{"compound": "HfO2", "space_group": "Pca21", "system": "C on O's site next to a vacancy of O, charge +1, spin 1/2, on the O site with 4 Hf at a mean 2.18 Å and the O site with 4 Hf at a mean 2.18 Å, about C1 symmetry, nucleus: Hf with 6 O at 2.06 to 2.25 Å and 1 C at 2.32 Å, 2.32 Å from the atom with the most spin", "method": "r2SCAN on HSE06 geometries", "remark": "this charge is never the stable one; the electron may be partly the host's own; the isotropic part lacks core polarization", "A_iso(¹⁷⁷Hf) [MHz]": 60.0, "axial part (A∥ − A_iso)/2 of the ¹⁷⁷Hf hyperfine tensor [MHz]": 6.21}